According to r2SCAN+rVV10, a full inhibitor layer of butylamine (bound by BuNH2 + OH* → C4H10N* + H2O) on amorphous HfO2 film surface with an areal OH density of 6.7/nm² (1.19 nm² supercell, coverage of 4.2 molecules/nm²) (remark: one patch of a glass that a learned potential made; the full layer is unfavourable at 200 °C and 100 Pa) has a mean N-Hf bond length to the surface of 2.25 Å, an average total Bader charge of the largest chemisorbed fragment of a molecule of -0.64 e and a change in surface dipole moment per simulation cell from the uninhibited surface (positive when its positive end faces outward) of 0.25 e Å.